Computed values

β-Zr
functional: r2SCAN
unscreened free-carrier plasma energy ħω_p: 6.45 eV
energy of the lowest-lying plasmon: 8.78 eV
quasi-static Q_LSPR (−ε1/ε2) at 633 nm: 0.65
solar absorptivity of the opaque material: 31 %
daylight transmittance of a 10 nm film: 42 %
⟨ε2^inter⟩ (800–2500 nm): 36

C₂InSiTa₄ in P6̄m2
functional: r2SCAN
unscreened free-carrier plasma energy ħω_p: 3.82 eV
unscreened plasma energy (minimum over polarisation directions): 2.38 eV
energy of the lowest-lying plasmon: 20.72 eV
solar absorptivity of the opaque material: 45 %
daylight transmittance of a 10 nm film: 25 %
width of the hyperbolic region: 0.00 eV

Ba₂IrSn₄Zn₃ in P4̄m2
functional: r2SCAN
unscreened free-carrier plasma energy ħω_p: 4.46 eV
unscreened plasma energy (minimum over polarisation directions): 2.37 eV
energy of the lowest-lying plasmon: 11.40 eV
quasi-static Q_LSPR (−ε1/ε2) at 633 nm: 0.27
solar absorptivity of the opaque material: 39 %
daylight transmittance of a 10 nm film: 30 %

La2IrCu in P21/m
functional: r2SCAN
unscreened free-carrier plasma energy ħω_p: 3.96 eV
unscreened plasma energy (minimum over polarisation directions): 3.36 eV
energy of the lowest-lying plasmon: 12.01 eV
solar absorptivity of the opaque material: 44 %
daylight transmittance of a 10 nm film: 27 %
width of the hyperbolic region: 0.00 eV

La₄NiPd₃ in Pmm2
functional: r2SCAN
unscreened free-carrier plasma energy ħω_p: 4.45 eV
unscreened plasma energy (minimum over polarisation directions): 3.72 eV
energy of the lowest-lying plasmon: 10.85 eV
quasi-static Q_LSPR (−ε1/ε2) at 633 nm: 0.10
solar absorptivity of the opaque material: 44 %
daylight transmittance of a 10 nm film: 29 %

Mo₂TaTi in Fm3̄m
functional: r2SCAN
unscreened free-carrier plasma energy ħω_p: 7.84 eV
energy of the lowest-lying plasmon: 10.98 eV
quasi-static Q_LSPR (−ε1/ε2) at 633 nm: 0.11
solar absorptivity of the opaque material: 33 %
daylight transmittance of a 10 nm film: 25 %
⟨ε2^inter⟩ (800–2500 nm): 31

CaLi₃Zn₈ in P3m1
functional: r2SCAN
unscreened free-carrier plasma energy ħω_p: 4.33 eV
unscreened plasma energy (minimum over polarisation directions): 4.15 eV
energy of the lowest-lying plasmon: 11.85 eV
quasi-static Q_LSPR (−ε1/ε2) at 633 nm: 0.77
solar absorptivity of the opaque material: 26 %
daylight transmittance of a 10 nm film: 21 %

B₄MnTi in P6/mmm
functional: r2SCAN
unscreened free-carrier plasma energy ħω_p: 2.93 eV
unscreened plasma energy (minimum over polarisation directions): 2.35 eV
energy of the lowest-lying plasmon: 23.88 eV
solar absorptivity of the opaque material: 44 %
daylight transmittance of a 10 nm film: 23 %
width of the hyperbolic region: 0.00 eV

Zr5NiAs3 in P63/mcm
functional: r2SCAN
unscreened free-carrier plasma energy ħω_p: 3.38 eV
unscreened plasma energy (minimum over polarisation directions): 2.21 eV
energy of the lowest-lying plasmon: 18.23 eV
solar absorptivity of the opaque material: 45 %
daylight transmittance of a 10 nm film: 25 %
width of the hyperbolic region: 0.00 eV

Au₁₁InY in C2/m
functional: r2SCAN
unscreened free-carrier plasma energy ħω_p: 4.84 eV
unscreened plasma energy (minimum over polarisation directions): 4.26 eV
quasi-static Q_LSPR (−ε1/ε2) at 633 nm: 1.0
solar absorptivity of the opaque material: 29 %
daylight transmittance of a 10 nm film: 35 %
width of the hyperbolic region: 0.00 eV

Ag₅Ca₂Zn₅ in Pmmm
functional: r2SCAN
unscreened free-carrier plasma energy ħω_p: 6.58 eV
unscreened plasma energy (minimum over polarisation directions): 5.71 eV
energy of the lowest-lying plasmon: 9.11 eV
quasi-static Q_LSPR (−ε1/ε2) at 633 nm: 1.7
solar absorptivity of the opaque material: 20 %
daylight transmittance of a 10 nm film: 41 %

PdGe2 in Fm-3m
functional: r2SCAN
unscreened free-carrier plasma energy ħω_p: 6.83 eV
energy of the lowest-lying plasmon: 17.25 eV
quasi-static Q_LSPR (−ε1/ε2) at 633 nm: 0.11
solar absorptivity of the opaque material: 33 %
daylight transmittance of a 10 nm film: 17 %
⟨ε2^inter⟩ (800–2500 nm): 29

Ag₃AlCa₂Ga₄ in P4̄m2
functional: r2SCAN
unscreened free-carrier plasma energy ħω_p: 5.95 eV
unscreened plasma energy (minimum over polarisation directions): 5.08 eV
energy of the lowest-lying plasmon: 12.43 eV
quasi-static Q_LSPR (−ε1/ε2) at 633 nm: 0.77
solar absorptivity of the opaque material: 31 %
daylight transmittance of a 10 nm film: 39 %

Ge₂Ni₃S₂ in R3̄m
functional: r2SCAN
unscreened free-carrier plasma energy ħω_p: 3.11 eV
unscreened plasma energy (minimum over polarisation directions): 2.89 eV
energy of the lowest-lying plasmon: 20.21 eV
solar absorptivity of the opaque material: 46 %
daylight transmittance of a 10 nm film: 26 %
width of the hyperbolic region: 0.00 eV

La8PdZn2 in C2/m
functional: r2SCAN
unscreened free-carrier plasma energy ħω_p: 2.37 eV
unscreened plasma energy (minimum over polarisation directions): 2.04 eV
energy of the lowest-lying plasmon: 10.65 eV
quasi-static Q_LSPR (−ε1/ε2) at 633 nm: 0.51
solar absorptivity of the opaque material: 33 %
daylight transmittance of a 10 nm film: 21 %

CaIn₃Sc₂ in P4/mmm
functional: r2SCAN
unscreened free-carrier plasma energy ħω_p: 3.34 eV
unscreened plasma energy (minimum over polarisation directions): 2.40 eV
energy of the lowest-lying plasmon: 12.15 eV
solar absorptivity of the opaque material: 42 %
daylight transmittance of a 10 nm film: 22 %
width of the hyperbolic region: 0.00 eV